Calculated properties

LDA+U gives the point defect Mn$_{\mathrm{Cu}}$ in alpha-copper gallium oxide (25% Mn doping) (remark: doubtful: the moment doesn't fit the electron count, so bands are partly filled on this k-mesh) a net spin magnetisation per cell of 4.143 μB and a highest spin moment of any atom of 4.083 μB.
DFT (LDA) gives the point defect Ag$_{\mathrm{Pt}}$ (next to 4 Co and 8 Fe) in CoFe$_4$Pt$_3$ (space group C2/m) (on 1 of 12 sublattice sites) (remark: doubtful: the cells may differ in a second way, such as a distortion that only some of them made, so their differences needn't come from the stated change) a net spin magnetisation per cell of 55.67 μB and a highest spin moment of any atom of 2.790 μB.
r2SCAN+D4 predicts that the point defect C$_{\mathrm{N}}$ (site 4 of 4) in ordered In$_{0.75}$Al$_{0.25}$N (space group Pc) (on 1 of 16 sublattice sites) has a net spin magnetisation per cell of 1 μB and a highest spin moment of any atom of 0.399 μB.
DFT (LDA) predicts that the neutral point defect V$_{\mathrm{Zn}}$ (site 5 of 6) in ordered Mg$_{0.25}$Zn$_{0.75}$S (space group P3m1) (supercell of 48 atoms) (remark: doubtful: the moment doesn't fit the electron count, so bands are partly filled on this k-mesh) has a net spin magnetisation per cell of 0.756 μB and a highest spin moment of any atom of 0.106 μB.
vdW-DF predicts that the point defect In$_{\mathrm{Li}}$ in FeLa$_2$LiO$_6$ (space group R$\bar{3}$) (on 1 of 4 sublattice sites) (remark: not the ground state) has a net spin magnetisation per cell of 10 μB and a highest spin moment of any atom of 2.016 μB.
optB88-vdW+U gives the point defect Zn$_{\mathrm{Sn}}$ in cubic tin dioxide (space group Pa$\bar{3}$) (on 1 of 16 sublattice sites) a net spin magnetisation per cell of 2 μB and a highest spin moment of any atom of 0.157 μB.
PBEsol+SOC gives the point defect Cd$_{\mathrm{Si}}$ in zircon-type hafnium silicate (on 1 of 6 sublattice sites) a net spin magnetisation per cell of 1.999 μB, a highest spin moment of any atom of 0.393 μB and a maximum on-site orbital magnetic moment (absolute value) of 0.007 μB.
r2SCAN+rVV10 predicts that Mo substituting for Sr (12-fold site) in Ruddlesden–Popper Sr3Ti2O7 (space group I4/mmm) (1 in 12) has a net spin magnetisation per cell of 4 μB and a highest spin moment of any atom of 2.721 μB.